Calculated properties

Compound & Case & Functional & Remark & Result \\
\hline
ZrO2 + 6.25 at.% Ce (cation basis), orthorhombic Pbca, antipolar & Zr30Ce2O64 SQS supercell, one configuration, matched to the polar phase's (111) plane at 0% biaxial strain, own lowest-energy orientation & r²SCAN+rVV10 & - & V per cation 34.20 Å3; average in-plane stress (positive = tensile, negative = compressive) 0.7 GPa \\
polar Pca2₁ Hf0.5Zr0.5O2 with cation-site Ga and anion-site F fractions of 6.25% and 3.12% respectively & zero stress, single Hf15Zr15Ga2O62F2 SQS, homogeneous polarization switching via the tetragonal phase & r²SCAN+rVV10 & the tetragonal structure is distorted & transition-state volume per cation 33.64 Å3; theoretical band gap E_g (at the transition state) 4.7 eV \\